One H2O molecule in amorphous TiSi2O6 network (at one cell's bottleneck, in a ring of 1 Ti, 5 Si and 6 O atoms, centred 1.7 Å from the nearest atom of the undisturbed glass, closest contact H to O 1.68 Å) was studied in PBE0-D3(BJ) on r²SCAN+rVV10 geometries (remark: not checked against measurements; a learned potential made the glass), where its ETS − E_gas for permeation (TS: highest point of the easiest path through the glass, gas: free-gas reference state) equals 0.40 eV and its migration energy Em (deepest site to the peak of the lowest-barrier path across the glass) equals 1.05 eV.